Mg3Pr (Fm-3m), (110) surface, 5.2 Å film by mBEEF (remark: doubtful: it includes the strain energy of another functional's geometry) -> surface energy 0.7 J/m2
NiAsO₄(100) slab (I4₁md, no. 109), 9.3 Å film by DFT-PBEsol -> surface energy 0.7 J/m2
L12 TaRh₃(111) slab, 13.3 Å film by optB88-vdW (remark: doubtful: it includes the strain energy of another functional's geometry) -> surface energy 2.7 J/m2
ordered Ba₀.₅Ca₀.₅(110) slab (P4/nmm, no. 129), 9.9 Å film by r2SCAN+SOC (remark: doubtful: it includes the strain energy of another functional's geometry) -> surface energy 0.4 J/m2
MnFeAl(101) slab (P4/nmm, no. 129), 10.7 Å film by PET-OMat-S (machine-learned potential) -> surface energy 2.4 J/m2
Ti₄NbGa₃(100) slab (I4/mmm, no. 139), 6.5 Å film by DFT-PBEsol -> surface energy 2.1 J/m2
CaMg₅La₂(100) slab (I4/mmm, no. 139), 7.4 Å film by DFT-PBEsol -> surface energy 0.8 J/m2
Hf₂TaGe₆(001) slab (C222, no. 21), 13.8 Å film by PET-OMAD-S (machine-learned potential) -> surface energy 1.6 J/m2
BaSrZnAl(112̄0) slab (R3m, no. 160), 6.7 Å film by DFT (LDA) (remark: doubtful: it includes the strain energy of another functional's geometry) -> surface energy 0.6 J/m2
Pt₃SSe₃Te₂(010) slab (Cm, no. 8), 7.8 Å film by PET-OMAD-S (machine-learned potential) -> surface energy 1.0 J/m2
KRhSe₂(101̄0) slab (P3̄m1, no. 164), 9.9 Å film by DFT (LDA) (remark: doubtful: it includes the strain energy of another functional's geometry) -> surface energy 0.6 J/m2
YAlN2 (Pna21), (010) surface, 10.5 Å film by DFT (r2SCAN) -> surface energy 1.6 J/m2
Ta₂MoCo(110) slab (P4/mmm, no. 123), 8.9 Å film by vdW-DF-C09 (remark: doubtful: it includes the strain energy of another functional's geometry) -> surface energy 3.0 J/m2
Pd₄NiIn₅(110) slab (P4/mmm, no. 123), 9.1 Å film by DFT (LDA) (remark: doubtful: it includes the strain energy of another functional's geometry) -> surface energy 1.2 J/m2
Ni₄Au₂Sn₇(100) slab (C2/m, no. 12), 13.2 Å film by optPBE-vdW (remark: doubtful: it includes the strain energy of another functional's geometry) -> surface energy 0.8 J/m2
Sc3Pt2Sn3 (P-62m), (10-10) surface, 19.3 Å film by r2SCAN+SOC (remark: doubtful: it includes the strain energy of another functional's geometry) -> surface energy 1.4 J/m2
Ag₂CdGeSe₃Te(010) slab (Cm, no. 8), 12.6 Å film by DFT (r2SCAN) -> surface energy 0.4 J/m2
PbSnSe2 (R-3m), (11-20) surface, 10.6 Å film by PET-OMat-S (machine-learned potential) -> surface energy 0.4 J/m2
CaPtH4 (Immm), (100) surface, 9.6 Å film by PET-MAD-S 1.6 (machine-learned potential) -> surface energy 0.6 J/m2
Ti₄SnC₂Se(112̄0) slab (P6̄m2, no. 187), 8.0 Å film by DFT-PBEsol -> surface energy 2.2 J/m2
CaIrGa₄(001) slab (Pmma, no. 51), 20.7 Å film by HISS (remark: doubtful: it includes the strain energy of another functional's geometry) -> surface energy 1.2 J/m2
CoNiSi₂(001) slab (P2₁, no. 4), 8.8 Å film by MACE-MPA-0 (machine-learned potential) -> surface energy 1.5 J/m2
BaIn4Bi2 (P42/mnm), (100) surface, 9.1 Å film by DFT (r2SCAN) -> surface energy 0.3 J/m2
Y₃Ru₂Au(110) slab (P4/mmm, no. 123), 9.6 Å film by DFT (LDA) (remark: doubtful: it includes the strain energy of another functional's geometry) -> surface energy 1.7 J/m2
Y₂ZrAs₃(100) slab (I4/mmm, no. 139), 8.0 Å film by hybrid DFT (HSE06) (remark: doubtful: it includes the strain energy of another functional's geometry) -> surface energy 1.3 J/m2
MgCd₂STe₂(112̄0) slab (P3m1, no. 156), 4.4 Å film by HSEsol (remark: doubtful: it includes the strain energy of another functional's geometry) -> surface energy 0.3 J/m2
AuAg2SiSe4 (I-42m), (100) surface, 14.4 Å film by DFT-PBEsol -> surface energy 0.3 J/m2
YRh₂Sn(100) slab (I4/mmm, no. 139), 8.9 Å film by DFT (r2SCAN) -> surface energy 1.2 J/m2
Fe₂Ir(001) slab (C2/m, no. 12), 17.5 Å film by DFT (LDA) (remark: doubtful: it includes the strain energy of another functional's geometry) -> surface energy 3.2 J/m2
Ga₂Al₃PAs₄(112̄0) slab (R3m, no. 160), 8.0 Å film by SCAN+rVV10 (remark: doubtful: it includes the strain energy of another functional's geometry) -> surface energy 0.9 J/m2
PtNiZn3 (C2/c), (001) surface, 4.3 Å film by SG4 (remark: doubtful: it includes the strain energy of another functional's geometry) -> surface energy 1.5 J/m2
barite-type TlO₄Cl(001) slab, 11.2 Å film by DFT-PBEsol -> surface energy 0.1 J/m2